PrFe(CN)6·4H2O (No. 63) by HSE06 hybrid DFT (remark: 4f levels left out) → calculated minimum direct band gap 3.03 eV